compound & system & theory & remark & result \\
\hline
theta-aluminium oxide & F$_\text{O}$, charge 0, spin 1/2, on the O site with 3 Al at a mean 1.79 Å, about Cs symmetry, nucleus: Al with 3 O at 1.75 to 1.81 Å and 1 F at 1.97 Å, with the most spin, mean of 2 alike & r2SCAN on HSE06 geometries & this charge is never the stable one & quadrupole coupling eQVzz/h of ²⁷Al 16.3 MHz; net spin on the atom (in its Voronoi cell) 0.284 electrons \\
2H-aluminium nitride & Mg$_\text{Al}$, charge 0, spin 1/2, about C3v symmetry, nucleus: Al with 4 N at 1.84 to 1.91 Å, 3.78 Å from the atom with the most spin, mean of 6 alike & r2SCAN on HSE06 geometries & the sign means little, as η is near 1 & quadrupole coupling eQVzz/h of ²⁷Al -3.57 MHz \\